Computed values

| Crystal | Space group | Case | Method | Valence band maximum below the vacuum level [eV] | measured |
|---|---|---|---|---|---|
| ramsdellite TiO2 | Pnma | (100) surface, 14.1 Å film | DFT (PBEsol) | 8.02 | TiO2 (phase not stated): ionisation energy 7.3 eV |
| KCN | Pmmn | (001) surface, 15.8 Å film | hybrid DFT (HSE06) | 7.43 | - |